Calculated properties

## Nb₂AlC MAX phase in P6₃/mmc, Cᵢ⁰, 32-atom cell
vdW-DF-cx results
DOS near E_F (about ±0.4 eV): 0.382 states/eV per atom

## Ca2MgPbGe2 in P-4m2
PBEsol+D3(BJ) results
DOS near E_F (about ±0.4 eV): 0.418 states/eV per atom

## Pt₂SSe₂Te in Cm, Te_Pt⁰ (next to 1 S, 3 Se and 2 Te), 36-atom cell
PBE results
DOS near E_F (about ±0.4 eV): 0.292 states/eV per atom

## Ba₂LaCu₃O₆ in P4/mmm, Va_O⁰ (5-fold site), 24-atom cell
AM05 results
remark: doubtful
DOS near E_F (about ±0.4 eV): 0.239 states/eV per atom

## Nb₄RuAlC₂ in P3̄m1
r2SCAN results
DOS near E_F (about ±0.4 eV): 0.475 states/eV per atom

## β-Sn in I41/amd, (100) surface, 11.9 Å film
PBEsol results
DOS near E_F (about ±0.4 eV): 0.554 states/eV per atom

## Si4C3Ge in Amm2, neutral Cu interstitial, 32-atom cell
optB86b-vdW results
DOS near E_F (about ±0.4 eV): 0.144 states/eV per atom

## HfTaW2O8 in P-1
PBE results
DOS near E_F (about ±0.4 eV): 0.460 states/eV per atom